Computed values

SiO$_2$(101) (α-cristobalite, 4.9 single silanols/nm²), band of the Si-O stretch of OH bonded to Si (mixed with the motion of the slab's own bonds; 2 modes per cell) at the reacting site before the step O-HfI3* + NH3 → O-HfI2(NH2)* + HI (earlier: HfI4 binds at O-H and loses I as HI), 1.6 nm² cell by r2SCAN+rVV10 -> mean length of the stretching bonds 1.616 Å, Cartesian force constant between the bond's two atoms (along the bond) 28.4 eV/Å², share of the named motion in the band 77 %